Computed values

According to RPBE//r²SCAN+rVV10, the reaction Sc* + 3 F* + 3 SiBr4(g) → Sc vacancy + ScBr3(g) + 3 SiFBr3(g) at a top Sc atom (originally bonded to 6 F) on sixfold-coordinated site on ScF$_3$(100) (simulation cell with a 1.62 nm² cross-section parallel to the surface) (remark: r2SCAN+rVV10 missed its lab check on which materials etch; includes a rearrangement of the surface; the vacancy's form may be peculiar to r2SCAN+rVV10) has an overall ΔE per removed atom of 3.27 eV.
According to ωB97M-V//r²SCAN+rVV10, the reaction Cu* + Cl* + HCOOH(g) → Cu vacancy + Cu(HCOO)(g) + HCl(g) at a top Cu atom (originally bonded to 3 Cl) on CuCl(110) (1.60 nm² cell) (remark: r2SCAN+rVV10 missed its lab check on which materials etch; the whole slab distorted, so it may not be the real surface) has an overall ΔE per removed atom of 3.40 eV.
According to rev-vdW-DF2//r²SCAN+rVV10, the reaction Y* + 3 F* + 3 H2(g) → Y vacancy + YH3(g) + 3 HF(g) at a top Y atom (originally bonded to 3 O and 3 F) on fluorinated bixbyite Y2O3(111), with 3.1 F per nm² (1.94 nm² cell) (remark: r2SCAN+rVV10 missed its lab check on which materials etch) has an overall ΔE per removed atom of 15.26 eV.
At the HSE06-D3(BJ)//r²SCAN+rVV10 level, the reaction Mn* + 2 Cl* + 2 NH3(g) → Mn vacancy + Mn(NH2)2(g) + 2 HCl(g) at a top Mn atom (originally bonded to 5 Cl) on MnCl$_2$(10$\bar{1}$4) (simulation cell with a 1.58 nm² cross-section parallel to the surface) (remark: r2SCAN+rVV10 missed its lab check on which materials etch) shows an overall ΔE per removed atom of 5.80 eV.
According to HSE06-D3(BJ)//r²SCAN+rVV10, the reaction Li* + F* + 2 NMe3(g) → Li vacancy + LiF(NMe3)2(g) at a top Li atom (originally bonded to 5 F) on LiF(100) (1.18 nm² cell) (remark: not checked against measurements) has an overall ΔE per removed atom of 2.55 eV.
At the rev-vdW-DF2//r²SCAN+rVV10 level, the reaction Sn* + 4 F* + 4 CF3COOH(g) → Sn vacancy + Sn(CF3COO)4(g) + 4 HF(g) at a top Sn atom (originally bonded to 6 F) on SnF$_4$(001) (simulation cell with a 1.65 nm² cross-section parallel to the surface) (remark: r2SCAN+rVV10 missed its lab check on which materials etch) shows an overall ΔE per removed atom of 3.10 eV.
According to ωB97M-V//r²SCAN+rVV10, the reaction Al* + 3 F* + HBr(g) → Al vacancy + AlF2Br(g) + HF(g) at a top Al atom (originally bonded to 6 F) on α-AlF$_3$(01$\bar{1}$2), six-coordinated site (simulation cell with a 1.92 nm² cross-section parallel to the surface) (remark: r2SCAN+rVV10 missed its lab check on which materials etch) has an overall ΔE per removed atom of 5.74 eV.
At the RPBE//r²SCAN+rVV10 level, the reaction Hf* + 4 F* + 2 HBr(g) → Hf vacancy + HfF2Br2(g) + 2 HF(g) at a top Hf atom (originally bonded to 6 F; already out on the surface, 6.3 Å from its lattice site) on m-HfO$_2$($\bar{1}$11) fluorinated to 18.3 F per nm² (on a reconstructed surface, cell area 1.31 nm²) (remark: r2SCAN+rVV10 missed its lab check on which materials etch; the surface has many rebuilt forms, and lower ones may exist; the surface is metastable, as it has a lower form) shows an overall ΔE per removed atom of 1.35 eV.